DFT-r2SCAN gives the scandium–vacancy complex (Sc_Hf–V_O) in ordered Hf0.5Zr0.5O2 (Pc) (2Hf+2Zr-coordinated O site (mean 2.19 Å), net spin polarization 0 μB in the -1 charge state and 1 μB in the -2 charge state) (remark: the pair isn't bound at some charges) a mass-weighted displacement ΔQ between the charge states (-1/-2) of 1.86 amu^½ Å and a largest displacement of an atom between the charge states (-1/-2) of 0.11 Å.
DFT-r2SCAN gives the beryllium–magnesium complex (Be_Si–Mg_Si) in 4H-CSi (Si(k) and Si(k) sites, total magnetization 0 μ_B (q = -2) and 1 μ_B (q = -3), metastable structure at q = -3) (remark: the spin is unsure; the pair isn't bound at some charges) a mass-weighted displacement ΔQ between the charge states (-2/-3) of 0.75 amu^½ Å and a largest displacement of an atom between the charge states (-2/-3) of 0.13 Å.
DFT-HSE06 predicts that the selenium–tellurium complex (Se_Si–Te_Si) in c-Si (overall spin moment 0 μB when the defect charge is +2, 1 μB when it is +1) has a mass-weighted displacement ΔQ between the charge states (+2/+1) of 0.97 amu^½ Å and a largest displacement of an atom between the charge states (+2/+1) of 0.09 Å.
DFT-HSE06 predicts that arsenic at the oxygen position in B4 OZn (overall spin moment 1 μB when the defect charge is 0, 0 μB when it is -1) has a mass-weighted displacement ΔQ between the charge states (0/-1) of 2.59 amu^½ Å and a largest displacement of an atom between the charge states (0/-1) of 0.13 Å.